Calculated properties

## CsNdTe$_{2}$ (space group R$\bar{3}$m)
r2SCAN+rVV10 results
Cs 5p orbital occupancy per atom: 6.0
normalized first moment of the occupied Cs 5p projected density of states about the VBM: -8.52 eV
Nd 5d orbital occupancy per atom: 1.8
Te 5s orbital occupancy per atom: 1.7
normalized first moment of the occupied Te 5s projected density of states about the VBM: -10.01 eV
Te 5p orbital occupancy per atom: 4.8